At the HSE06+D3 level, C₅H₄O₃ (P2₁/c) (P = 8 GPa) shows a distance from C to its farthest first-shell neighbor of 1.435 angstrom and a dilatation ΔV/V of -23.23 %.
According to HSE06+D3, C₁₂H₄F₄Cl₂Se₂ (P-1) has a distance from C to its farthest first-shell neighbor of 1.393 angstrom.
At the DFT-r2SCAN level, WMoC (Pca2₁) shows a distance from C to its farthest first-shell neighbor of 2.132 angstrom.
At the r2SCAN+D3(BJ) level, C14H16Cu2N8S4 (P-1) shows a distance from C to its farthest first-shell neighbor of 1.439 angstrom.
At the HSE06+D3 level, C₁₄H₄S₁₂ (P-1) shows a distance from C to its farthest first-shell neighbor of 1.348 angstrom.
According to HSE06+D3, C₆H₇FO₃ (P1) (P = 2 GPa) has a distance from C to its farthest first-shell neighbor of 1.088 angstrom and a dilatation ΔV/V of -9.217 %.
According to HSE06+D3, C₆Br₆ (P2₁/c) ((100)-plane biaxial strain: +1.5%) has a distance from C to its farthest first-shell neighbor of 1.397 angstrom and a lattice strain perpendicular to the (100) planes of -1.832 %.
At the HSE06+D3 level, CH₃Cl (Cmc2₁) (P = 1.5 GPa) shows a distance from C to its farthest first-shell neighbor of 1.086 angstrom and a dilatation ΔV/V of -12.66 %.
According to HSE06+D3, C₂₀H₁₆ (P-1) has a distance from C to its farthest first-shell neighbor of 1.502 angstrom.
According to DFT-PBEsol, VFe2C (Pna21) (-1.5% uniaxial strain along [100]) has a distance from C to its farthest first-shell neighbor of 2.411 angstrom and a mean transverse strain ε_trans of 0.550 %.
According to DFT-r2SCAN, La₂Ru₂CPb₂ (C2/m) (P = 2 GPa) has a distance from C to its farthest first-shell neighbor of 1.854 angstrom and a dilatation ΔV/V of -2.384 %.
According to DFT-r2SCAN, Sn4Si7C (Pm) (-2% biaxial strain in the (010) plane) has a distance from C to its farthest first-shell neighbor of 1.891 angstrom and a lattice strain perpendicular to the (010) planes of 1.525 %.